Simulation summary

HSE run on Th2NSbO in I-4m2, #119 (remark: doubtful: it includes the strain energy of another functional's geometry) finished: E_form = -2.4 eV/atom
HSE run on TiAu4 in C2/m, Co substituting for Au, 1 in 24 finished: ΔE_sub = 0.8 eV
GGA-PBEsol run on Sc3Ta2NbC6 (scandium tantalum niobium carbide), (010) thin film, ~14 Å thick ({11-20} of the parent hexagonal lattice), outermost Sc replaced by Y finished: average DOS within approximately ±0.2 eV of the Fermi level = 0.215 states/eV per atom
r²SCAN run on RhCu in P4/nmm, neutral Cu-on-Rh antisite, 32-atom cell, Rh-rich finished: formation energy = 0.1 eV
GGA-PBEsol run on Y-Ni-Ga compound YNiGa in Pnma, #62, neutral nickel-on-yttrium antisite defect, 24-site supercell finished: average DOS within approximately ±0.4 eV of the Fermi level = 0.661 states/eV per atom
HSE12s run on SrNiSi (strontium nickel silicide) in P4/nmm, #129, neutral vacancy on the strontium sublattice, 24-site supercell finished: average DOS within approximately ±0.4 eV of the Fermi level = 0.575 states/eV per atom
PET-OMAD-S (machine-learned potential) run on ordered Ta0.25Nb0.75Ru in P4/mmm, #123, (110) facet, 6.4 Å thick film finished: surface energy σ = 2.4 J/m²
r2SCAN50 run on Tl2ZnSnSe4 (thallium zinc tin selenide) in I-42m, #121 finished: calculated widest gap in the density of states around EF = 3.083 eV, calculated E_gap (HOMO-LUMO) = 3.083 eV
HSE run on Ba-Ir-Ni-Zn compound BaIrNiZn in R3m, #160 finished: average DOS within approximately ±0.2 eV of the Fermi level = 0.427 states/eV per atom, Fermi-surface average of vF = 5.133 10⁵ m/s
r2SCAN+rVV10 run on W2O3I2Br2 in P1 finished: average Br nearest-neighbor distance = 2.557 Å
r²SCAN run on Ta-Mo compound Ta3Mo in Fm-3m, #225, (110) facet, 9.2 Å thick film finished: electron work function = 4.7 eV
DD-RSH-CAM run on SrBiCuS3 (strontium bismuth copper sulfide) in Cmcm, #63 finished: onset of the high-absorption region (α ≥ 10/μm) = 3.169 eV, optical reflectivity at a wavelength of 589 nm = 24.02 %, n at 589 nm = 2.923, Im(ñ) at 589 nm = 0.000, n at 193 nm = 2.253, Im(ñ) at 193 nm = 2.625
r²SCAN run on tetragonal KBH4, (001) facet, 6.5 Å thick film finished: VBM depth below vacuum = 6.9 eV
PBEsol+DMFT run on Ba2PdCuP2 (barium palladium copper phosphide) in P-6m2, #187 finished: largest long-lived d-shell local moment in the paramagnetic state = 0.027 Bohr magnetons, largest instantaneous d-electron local moment = 0.649 Bohr magnetons
r2SCAN+D3(BJ)+SOC run on Ta3W12Mo in C2/m finished: average DOS within approximately ±0.4 eV of the Fermi level = 0.363 states/eV per atom
vdW-DF2 run on BaMg2AgSi (barium magnesium silver silicide) in I4mm, #107, (100) facet, 9.1 Å thick film finished: average DOS within approximately ±0.2 eV of the Fermi level = 0.506 states/eV per atom
HSE run on Sb3AsS6, substitutional tellurium impurity at the sulfur site (site 4 of 6) in a sheet, 1 of 18 replaced (remark: doubtful: the cell isn't fully relaxed) finished: calculated widest gap in the density of states around EF = 2.169 eV, calculated E_gap (HOMO-LUMO) = 2.169 eV
r²SCAN run on BaMg2O3 in Immm, (100) surface, 8.9 Å film finished: surface energy σ = 1.4 J/m²
vdW-DF3-opt1 run on NbVB (niobium vanadium boride) in I4/mmm, #139, neutral vacancy on the boron sublattice, 30-site supercell finished: average DOS within approximately ±0.4 eV of the Fermi level = 0.539 states/eV per atom
vdW-DF3-opt2 run on Ni2GaS3 in Cc finished: average DOS within approximately ±0.4 eV of the Fermi level = 0.791 states/eV per atom
EV93 run on Te4O9 in R-3, As substituting for Te (6-fold site), 1 in 8 finished: max. atomic spin moment ms = 0.061 Bohr magnetons
r²SCAN run on La-Ni-Ga compound La2NiGa6 in Fm-3m, #225, (110) facet, 9.4 Å thick film finished: average DOS within approximately ±0.2 eV of the Fermi level = 0.409 states/eV per atom
SevenNet-l3i5 (machine-learned potential) run on SnPb3GeSi in Cm, #8 finished: B0 = 36 GPa
r2SCAN+SOC run on Ta-Cu compound Ta3Cu in Pm-3n, #223 finished: average DOS within approximately ±0.4 eV of the Fermi level = 1.092 states/eV per atom